DFT results

Formula & Method & Remark & Energy barrier for the surface reaction from the adsorbed initial state [eV] \\
\hline
BHOH(ads) → BOH(ads) + H(ads) on the Ru(0001) surface & RPBE//rev-vdW-DF2 & a bond is so stretched that an adsorbate may be little more than its pieces & 0.01 \\
dissociation step *CC(O)O → *CO$_{2}$ + *C on the (111) facet of Cu & rev-vdW-DF2 & this method missed its lab check & 0.76 \\